r2SCAN with HSE06 band edges predicts that a Ti(Al) center in BaAl2(P2O7)2 in P-1 (under the most favorable growth conditions for the defect) has a formation energy for EF in the middle of the band gap of 0.52 eV.